Computed values

- CrB-type HfPt, DFT-r2SCAN optimised structure, a0 < c0 < b0: r²SCAN+SOC (remark: the lattice has imaginary phonons at 295 K in one or more functionals) specific Sharvin conductance, (001) plane 0.356 ×10¹⁵ S/m², specific Sharvin conductance, (100) plane 0.500 ×10¹⁵ S/m², specific Sharvin conductance, (010) plane 0.352 ×10¹⁵ S/m², specific Sharvin conductance, (110) plane 0.491 ×10¹⁵ S/m², specific Sharvin conductance, (101) plane 0.485 ×10¹⁵ S/m², specific Sharvin conductance, (011) plane 0.356 ×10¹⁵ S/m²
- L21 Pd2ScAl, after r2SCAN structural relaxation: r²SCAN+SOC (remark: the lattice has imaginary phonons at 295 K in one or more functionals) specific Sharvin conductance, (001) plane 0.668 ×10¹⁵ S/m², specific Sharvin conductance, (110) plane 0.771 ×10¹⁵ S/m², specific Sharvin conductance, (111) plane 0.838 ×10¹⁵ S/m²
- ZrBe2 in P6/mmm, hexagonal: r²SCAN+SOC (remark: not checked against measurements; the lattice has imaginary phonons at 295 K in one or more functionals) specific Sharvin conductance, (0001) plane 0.938 ×10¹⁵ S/m², specific Sharvin conductance, (10-10) plane 0.639 ×10¹⁵ S/m², specific Sharvin conductance, (11-20) plane 0.657 ×10¹⁵ S/m², specific Sharvin conductance, (10-11) plane 0.833 ×10¹⁵ S/m², mean ballistic G/A, averaged over all planes 0.768 ×10¹⁵ S/m²
- Nb5Ga13 in Cmmm, orthorhombic, r²SCAN geometry, c < a < b setting: LAK specific Sharvin conductance, (001) plane 0.321 ×10¹⁵ S/m², specific Sharvin conductance, (100) plane 0.280 ×10¹⁵ S/m², specific Sharvin conductance, (010) plane 0.165 ×10¹⁵ S/m², specific Sharvin conductance, (110) plane 0.280 ×10¹⁵ S/m², specific Sharvin conductance, (101) plane 0.293 ×10¹⁵ S/m², specific Sharvin conductance, (011) plane 0.320 ×10¹⁵ S/m²
- half-Heusler MgNiSb: r²SCAN+SOC (remark: not checked against measurements) specific Sharvin conductance, (001) plane 0.687 ×10¹⁵ S/m², specific Sharvin conductance, (110) plane 0.682 ×10¹⁵ S/m², specific Sharvin conductance, (111) plane 0.725 ×10¹⁵ S/m², mean ballistic G/A, averaged over all planes 0.699 ×10¹⁵ S/m²
- CsCl-type LaTl in Pm-3m, cubic, after r2SCAN structural relaxation: hybrid DFT (HSE06) specific Sharvin conductance, (001) plane 0.275 ×10¹⁵ S/m², specific Sharvin conductance, (110) plane 0.284 ×10¹⁵ S/m², specific Sharvin conductance, (111) plane 0.277 ×10¹⁵ S/m²
- zirconium silicon telluride (ZrSiTe) in P4/nmm, tetragonal, after r2SCAN structural relaxation: hybrid DFT (HSE06) (remark: without dispersion, so weakly bound layers or chains may lie too far apart) specific Sharvin conductance, (001) plane 0.0716 ×10¹⁵ S/m², specific Sharvin conductance, (100) plane 0.320 ×10¹⁵ S/m², specific Sharvin conductance, (110) plane 0.301 ×10¹⁵ S/m², specific Sharvin conductance, (101) plane 0.304 ×10¹⁵ S/m², specific Sharvin conductance, (111) plane 0.292 ×10¹⁵ S/m²
- B2 PdIn: hybrid DFT (HSE06) (remark: not checked against measurements) specific Sharvin conductance, (001) plane 0.825 ×10¹⁵ S/m², specific Sharvin conductance, (110) plane 0.811 ×10¹⁵ S/m², specific Sharvin conductance, (111) plane 0.844 ×10¹⁵ S/m², mean ballistic G/A, averaged over all planes 0.824 ×10¹⁵ S/m²
- Li2Sb in P-62c, hexagonal, after r2SCAN structural relaxation: DFT (PBEsol) specific Sharvin conductance, (0001) plane 0.294 ×10¹⁵ S/m², specific Sharvin conductance, (10-10) plane 0.0464 ×10¹⁵ S/m², specific Sharvin conductance, (11-20) plane 0.0474 ×10¹⁵ S/m², specific Sharvin conductance, (10-11) plane 0.219 ×10¹⁵ S/m²
- Pu2C3-type yttrium sesquicarbide, after r2SCAN structural relaxation: r²SCAN+SOC specific Sharvin conductance, (001) plane 0.131 ×10¹⁵ S/m², specific Sharvin conductance, (110) plane 0.134 ×10¹⁵ S/m², specific Sharvin conductance, (111) plane 0.138 ×10¹⁵ S/m²
- LaNiIn4 in Cmcm, orthorhombic, DFT-r2SCAN optimised structure, a0 < c0 < b0: DFT (PBEsol) specific Sharvin conductance, (111) plane 0.429 ×10¹⁵ S/m²
- ZrRuSi in P-62m, r2SCAN structure: DFT (PBEsol) specific Sharvin conductance, (0001) plane 0.800 ×10¹⁵ S/m², specific Sharvin conductance, (10-10) plane 0.233 ×10¹⁵ S/m², specific Sharvin conductance, (11-20) plane 0.230 ×10¹⁵ S/m², specific Sharvin conductance, (10-11) plane 0.711 ×10¹⁵ S/m²
- Ti2TlC MAX phase, after r2SCAN structural relaxation: DFT (r2SCAN) specific Sharvin conductance, (0001) plane 0.157 ×10¹⁵ S/m², specific Sharvin conductance, (10-10) plane 0.445 ×10¹⁵ S/m², specific Sharvin conductance, (11-20) plane 0.425 ×10¹⁵ S/m², specific Sharvin conductance, (10-11) plane 0.439 ×10¹⁵ S/m²
- Al in Fm-3m: TASK (remark: not checked against measurements) specific Sharvin conductance, (001) plane 1.30 ×10¹⁵ S/m², specific Sharvin conductance, (110) plane 1.19 ×10¹⁵ S/m², specific Sharvin conductance, (111) plane 1.23 ×10¹⁵ S/m², mean ballistic G/A, averaged over all planes 1.24 ×10¹⁵ S/m²
- LaGa6 in P4/nbm, tetragonal, after r2SCAN structural relaxation: hybrid DFT (HSE06) specific Sharvin conductance, (001) plane 0.149 ×10¹⁵ S/m², specific Sharvin conductance, (100) plane 0.262 ×10¹⁵ S/m², specific Sharvin conductance, (110) plane 0.295 ×10¹⁵ S/m², specific Sharvin conductance, (101) plane 0.232 ×10¹⁵ S/m², specific Sharvin conductance, (111) plane 0.267 ×10¹⁵ S/m²
- LuSi in Cmcm, r2SCAN structure, axes c < a < b: LAK specific Sharvin conductance, (001) plane 0.764 ×10¹⁵ S/m², specific Sharvin conductance, (100) plane 0.231 ×10¹⁵ S/m², specific Sharvin conductance, (010) plane 0.304 ×10¹⁵ S/m², specific Sharvin conductance, (110) plane 0.247 ×10¹⁵ S/m², specific Sharvin conductance, (101) plane 0.590 ×10¹⁵ S/m², specific Sharvin conductance, (011) plane 0.722 ×10¹⁵ S/m²